DFT results

r2SCAN+rVV10 run on bilayer of PtSSe (S-Pt-Se from the bottom) on GaS with its upper layer shifted 5/12 of the cell's long diagonal from AbbA AcB stacking, sites lettered bottom to top, anions in capitals, strained to a common lattice, AbbA BaC at 1/3 (remark: not checked against measurements) finished: E − E(AbbA BaC) = 8.46 meV per unit cell, vertical separation between the closest atomic planes of neighboring layers = 3.156 Å, electrostatic potential offset between vacuum plateaus (top minus bottom) = 614.9 mV